crystal	space group	functional	result
RuCo2BaO5	Cm	r²SCAN+U	saturation magnetization 0.10 T; magnitude of the spin polarization at the Fermi level 100 %
Ba5Ir2O10	C2221	r²SCAN	saturation magnetization 0.00 T; min(E_non-FM) − E_FM -20 meV per magnetic atom
GaMoO3	R-3	r²SCAN+U	saturation magnetization 0.00 T; min(E_non-FM) − E_FM -314 meV per magnetic atom
Cr3S4	I4_1/amd	r²SCAN	saturation magnetization 0.93 T; magnitude of the spin polarization at the Fermi level 100 %; min(E_non-FM) − E_FM 46 meV per magnetic atom